Computed values

When the vacancy-vacancy pair (V_O–V_Ge) in rutile germania (global-minimum configuration found for each charge state) is calculated with r²SCAN (remark: not checked against measurements), the relaxation volume in charge state -1 with the Fermi level at the valence band maximum is 4.2 Å3 and the relaxation volume for q = -1, EF at the CBM is -4.1 Å3.

When the gas-phase dissociative ionization e⁻ + Ta(NtBu)Br2 → TaBr2⁺ + NtBu + 2 e⁻ is calculated with ωB97M-V//ωB97X-D3(BJ) (remark: not checked against measurements), the thermochemical reaction threshold ΔE(0 K) is 13.75 eV.

When hexafluorobutadiene adsorbed on bare cubic TaN(100), distorted (coverage 0.65 per nm², intact) is calculated with rev-vdW-DF2 (remark: the same calculation in r2SCAN+rVV10 missed its lab check; the thin slab distorts; the surface is metastable, as it has a lower form; at best metastable, as a reacted form is lower in r2SCAN+rVV10), the adsorption energy E_ads (negative = exothermic) is -2.94 eV.

When the reaction O-[C3H9Si]* + Ta(NtBu)(NMe2)3 → O-Ta(NtBu)(NMe2)2* + [C3H9Si]NMe2 (Ta(NtBu)(NMe2)3 = (tert-butylimido)tris(dimethylamido)tantalum) at a full inhibitor layer of (dimethylamino)trimethylsilane (bound by SiMe3(NMe2) + H* → SiC3H9* + C2H7N; 0.7 per nm²) on methylated amorphous SiO2 with 2.8 × 10¹⁴ Si-CH3/cm² and 1.4 × 10¹⁴ OH/cm² (SiOCH model) (1.45 nm² supercell) is calculated with rev-vdW-DF2//r²SCAN+rVV10 (remark: not checked against measurements; one patch of a glass that a learned potential made; the slab may have a lower form), the reaction energy with the products still adsorbed, referenced to the separated reactants is -0.27 eV and the energy of the separated products relative to the separated reactants is -0.31 eV.

We ran r²SCAN+rVV10 on a C atom (bonded to 3 H and C) of intact adsorbed BuNH2 on Ru(0001) surface with a monolayer of hydrogen adsorbed at fcc hollow sites (adsorbed at a surface density of 0.99 × 10¹⁴ per cm²) and found that its interatomic distance between bonded C and H atoms is 1.09 Å, its d(C–C) is 1.52 Å and its height h above the top non-H atom of the adsorbate-free slab is 4.2 Å.

When the reaction CoCp(CO)2(g) + 2 AlH(CH3)2(g) → CoAl(s) + AlCp(g) + 1/2 C2H4(g) + 2 CO(g) + 3 CH4(g) is calculated with ωB97M(2) with measured sublimation enthalpies and rev-vdW-DF2's formation energy of the solid (remark: the same calculation in ωB97M-V missed its lab check), the reaction enthalpy ΔH at T = 298 K is 0.30 eV.

We ran ωB97M-V/SMD//B3LYP-D4 on Si–N bond cleavage in Si(OH)3-NHBH2 (a cluster model of SiBN) by F⁻ in aqueous solution (3 additional explicit water molecules, 1 M etchant, associative mechanism) (remark: this method missed its lab check; the change with temperature is unreliable; ωB97M-V's Si-N barriers are far below those from measured etch rates) and found that its activation free energy at 80 °C (largest rise from the reactants or any earlier minimum) is 106.9 kJ mol⁻¹ and its per-bond log10 TST rate (rate in s⁻¹) for 1 M etchant at T = 80 °C is -2.9.

When the gas-phase ligand-exchange reaction IrF6 + Zn(C2H5)2 → Ir(C2H5)F5 + Zn(C2H5)F is calculated with ωB97M-V on a saddle from the learned potential OrbMol-v2 (remark: not checked against measurements; DFT didn't confirm this saddle; strong spin-orbit coupling is left out), the transition-state electronic energy relative to the separated reactants (quartet path, step 1 of 2) is -183.1 kJ/mol.

We ran GGA-PBEsol on Zr substituting for Al at the Σ3 (111)[1-10] symmetric tilt grain boundary in CsCl-type NiAl (one solute atom per 0.57 nm²) (remark: not checked against measurements) and found that its solute-induced change in the work of separation per solute atom in the Rice-Wang model, lowest-energy site on either fracture surface (negative = embrittling) is -0.01 eV.

We ran HSE on interstitial N in beta-Ga2O3 (C2/m) (net spin 2 μB at charge +1 and 1 μB at charge 0, in a metastable form at charge +1) (remark: the host also self-traps holes; such values missed their lab check) and found that its PL FWHM (0 K, hole capture, initial charge 0) is 0.57 eV.

When the etch step (*Si)3Si• + HBr(g) → (*Si)3SiBr + H(g) (the dangling bond taking Br from HBr) on Si(111), with one H on each top Si atom (1.15 nm² cell) is calculated with HSE06-D3(BJ)//r²SCAN+rVV10 with a ωB97M-V cluster correction (remark: not checked against measurements), the energy of adsorption before reaction (negative = favourable) is -0.14 eV, the energy of the separated products relative to the separated reactants is 0.10 eV, the energy of the adsorbed products relative to the separated reactants is 0.16 eV and the desorption energy E_des of the volatile product is -0.05 eV.

We ran r²SCAN on an O vacancy in amorphous InGaZnO4 (168-atom sample no. 7) (remark: a learned potential made the glass; not checked against measurements) and found that its mean relative energy of all O-site configurations, each locally relaxed only, vs. the lowest-energy structure found, charge +2 is 1.74 eV and its standard deviation of the site-resolved energy over all O sites for q = +2, each only locally relaxed is 0.70 eV.